{"formula": "amorphous SiO2 surface bearing 4.1 OH groups per nm²", "case": "reaction O-[C3H9Si]* + Ru(acac)2(CO)2 → O-Ru(acac)(CO)2* + [C3H9Si]acac (Ru(acac)2(CO)2 = bis(acetylacetonato)dicarbonylruthenium) at a full inhibitor layer of (dimethylamino)trimethylsilane (bound by SiMe3(NMe2) + H* → SiC3H9* + C2H7N; 2.8 per nm²), 1.45 nm² supercell", "xc": "optB88-vdW//r2SCAN+rVV10", "remark": "not checked against measurements; from a constrained structure, not a true saddle; one patch of a glass that a learned potential made; the slab has a lower form", "apparent activation energy relative to the separated reactants [eV]": 2.84, "activation energy from the adsorbed state [eV]": 4.00}